LiAc4HgGe2 [R-3m], barium-on-actinium substitution (Ba_Ac) (8-fold site), 25% Ba by r2SCAN → DOS within ~0.4 eV of EF 0.724 states/eV per atom
CdZnS2 [R3m], (11-20)-oriented surface, 6.0 Å film by LDA → electron affinity 4.34 eV
WTaSe3Te [P3m1], neutral vacancy on the tungsten sublattice (V_W), 24-atom cell by vdW-DF-cx → DOS within ~0.4 eV of EF 0.795 states/eV per atom
chromium(III) chloride (CrCl3) [C2/m], sheet, 2 layers by rev-vdW-DF2 → cleavage energy Ecl 0.22 J m-2
HgTl2C2 [P-3m1] by rev-vdW-DF2 → lattice parameter along the a axis 3.559 Å, c-axis length 8.542 Å
In5GaAs6 [Cm], (010)-oriented surface, 6.5 Å film by r2SCAN (remark: doubtful: it includes the strain energy of another functional's geometry) → E_surf 0.63 J m-2
CdZnCl4 [C2/m], sheet, 1 layer by HSE06@PBE → electron affinity 3.38 eV
MgSiTe3 [R3m], sheet, 2 layers by rVV10 → cleavage energy Ecl 0.39 J m-2